Calculated properties

r2SCAN gives the (001) surface of MgTaN2 [I41/amd] a workfunction of 2.6 eV. r2SCAN+rVV10 gives the (110) surface plane of Ca$_{2}$GeSiN$_{4}$ [No. 82] a semilocal ionisation potential IP = E$_{vac}$ − E$_{V}$ of 4.81 eV and a semilocal EA of 0.50 eV. r2SCAN+rVV10 predicts that RbNaLi$_{6}$Si$_{8}$O$_{20}$ [No. 12] has an average volume per atom of 12 Å³/atom. PBEsol gives TbFeSi [P4/nmm] an average volume per atom of 17 Å³/atom.